DFT results

Tm5ZrMnCo9Si2 (P3m1)
functional: r2SCAN
remark: 4f moments left out
highest magnetic moment on any atom: 2.75 μB
spontaneous magnetization: 0.41 T
magnitude of the spin polarisation of the Fermi-level density of states: 5 %
energy advantage of parallel spin alignment over the best alternative arrangement: 8 meV per magnetic atom

Ni2CuC2 (P4/mbm)
functional: r2SCAN
ρ_calc: 7.59 g/cm3
signed distance to the hull of all other phases (positive above): 515 meV/atom
cohesive energy (E_coh): 5.17 eV/atom
DOS at E_F: 0.42 per eV per atom

Zr6Ta2NbC2N7 (P63mc)
functional: r2SCAN, quasi-harmonic to first order
r²SCAN orientation-averaged coefficient of linear thermal expansion at 300 K: 6.2 10⁻⁶/K
mean linear CTE (300–1000 K, r2SCAN): 7.4 10⁻⁶/K
r2SCAN Grüneisen parameter γ at 300 K: 1.87
(∂P/∂T)_V at 300 K (r2SCAN): 5.16 MPa/K

Eu2Y2Se5 (C2/m)
functional: r2SCAN
remark: the magnetic order is undecided
highest magnetic moment on any atom: 6.82 μB
spontaneous magnetization: 0.61 T
magnitude of the spin polarisation of the Fermi-level density of states: 98 %
energy advantage of parallel spin alignment over the best alternative arrangement: 0.0 meV per magnetic atom

BiB2Se6 (P1)
functional: r2SCAN+rVV10
cell volume per atom: 27.4 Å³/atom

holmium orthovanadate (HoVO4) (I41/a)
functional: PBEsol
shear modulus μ: 63 GPa
modulus of elasticity: 168 GPa

ScZrPt6 (R-3m)
functional: the RPA on formation and cohesion (on r2SCAN's orbitals)
E_coh (RPA): 6.54 eV/atom

LuCoC (P21/c)
functional: r2SCAN
ρ_calc: 10.36 g/cm3
signed distance to the hull of all other phases (positive above): 161 meV/atom
cohesive energy (E_coh): 5.79 eV/atom
DOS at E_F: 0.53 per eV per atom

Cs8AuTl3In5Ga3 (R-3)
functional: r2SCAN+rVV10
formation energy from the elements: -0.27 eV/atom

AuZn2In (Pmmn)
functional: r2SCAN+rVV10
bulk modulus K: 88 GPa

V4MnFe2 (Cmmm)
functional: r2SCAN
formation energy from the elements: -0.10 eV/atom

lanthanum tantalum oxynitride (LaTaON2) (Ima2)
functional: r2SCAN+rVV10
magnetization M: 0.00 μB per atom

Gd2MoO5 (I4/m)
functional: r2SCAN
highest magnetic moment on any atom: 6.87 μB
spontaneous magnetization: 0.00 T
energy advantage of parallel spin alignment over the best alternative arrangement: -13.5 meV per magnetic atom

alpha-bismuth ferrite
functional: r2SCAN+U
maximum altermagnetic spin splitting: 0.29 eV
average AM spin splitting: 0.052 eV
altermagnetic (AM) stabilisation energy ΔE = min(E_non-AM) − min(E_AM): 58.6 meV per magnetic atom

Cr2SnTe5 (P21/m)
functional: r2SCAN+rVV10
magnetization M: 0.01 μB per atom

Zr3TiN5 (Cmc21)
functional: r2SCAN
cell volume per atom: 11.6 Å³/atom